Task: estimate the GGA-PBEsol result for iodine on the tellurium site (I_Te) in Cd4MnSe4Te in I-4, no. 82 (on 1 of 4 sublattice sites) (remark: doubtful: the moment doesn't fit the electron count, so bands are partly filled on this k-mesh).
Answer: total magnetization of the cell 19.25 μB and largest local spin magnetic moment μ_spin 4.123 μB

Task: estimate the AM05 result for a neutral gallium vacancy (V_Ga) (site 3 of 5) in InGa5P4As2 in Cm, no. 8 (supercell size: 36 atoms) (remark: doubtful).
Answer: total magnetization of the cell 0.328 μB and largest local spin magnetic moment μ_spin 0.129 μB

Q: What does GGA-PBEsol give for Ga substituting for Mg in wolframite-type MgMoO4 in P2/c (1 in 4) (remark: doubtful: the moment doesn't fit the electron count, so bands are partly filled on this k-mesh)?
A: The total magnetization of the cell is 0.703 μB and the largest local spin magnetic moment μ_spin is 0.219 μB.

Q: What does r²SCAN give for oxygen on the fluorine site (O_F) (next to 1 Co) in BiCo2F9 in P321, no. 150 (on 1 of 27 sublattice sites) (remark: not the ground state)?
A: The total magnetization of the cell is 23 μB and the largest local spin magnetic moment μ_spin is 3.186 μB.